r2SCAN predicts that Ar bound to the N vacancy in Al1 N2 Ti1 (space group I4_1/amd) (remark: not checked against measurements; the small cell strains the interstitial, raising its energy) has a log10 of the vacancies per host atom needed to trap half of the Ar (100 °C) of -81.4, a log10 of the vacancies per host atom needed to trap half of the Ar (400 °C) of -45.2 and a log10 of the vacancies per host atom needed to trap half of the Ar (800 °C) of -28.4.